Compound  Space group  Method  Result
ZnFeO4B  Pmc21, #26  r²SCAN+U  elastic constant (C44) 90.1 GPa; elastic constant (C55) 43.1 GPa; elastic constant (C66) 50.6 GPa
SnNa4O4  P-1, #2  DFT-r2SCAN  elastic constant (C44) 21.6 GPa; elastic constant (C55) 24.8 GPa; elastic constant (C66) 30.7 GPa; elastic constant (C14) 2.9 GPa; elastic constant (C15) 4.5 GPa; elastic constant (C16) -2.6 GPa
Mo8WV3  Immm, #71  DFT-r2SCAN  elastic constant (C44) 88.7 GPa; elastic constant (C55) 88.1 GPa; elastic constant (C66) 154 GPa
Sn2Al3CuSc3  P-62m, #189  DFT-r2SCAN  elastic constant (C11) 142 GPa; elastic constant (C12) 61.5 GPa; elastic constant (C13) 53.0 GPa; elastic constant (C33) 159 GPa; elastic constant (C44) 62.7 GPa